Calculated properties

At the RPBE level, Co migration along the hcp Ru (112̄3)[11̄00] symmetric tilt GB (remark: the same calculation in r2SCAN missed its lab check; may depend on the cell's width) shows a Co interstitial/interstitialcy migration energy, [112̄2̄] direction of 1.31 eV.